## La2Nb2N5Cl (#44)
r2SCANh results
total magnetic moment per atom: 0.00 μB per atom

## NaYRh4B4 (#22)
r²SCAN results
total magnetic moment per atom: 0.00 μB per atom

## RbIr2O6 (#227)
PBE results
total magnetic moment per atom: 0.11 μB per atom

## KB2H7 (#18)
PBE results
total magnetic moment per atom: 0.00 μB per atom

## Nb4Co7Ga2Ge2 (#42)
r²SCAN results
total magnetic moment per atom: 0.47 μB per atom

## Sr2NiSbO6 (#87)
r²SCAN results
total magnetic moment per atom: 0.10 μB per atom

## glaserite-type K3ScV2O8
PBE results
total magnetic moment per atom: 0.00 μB per atom

## La3Ti4O12 (#204)
PBE results
total magnetic moment per atom: 0.00 μB per atom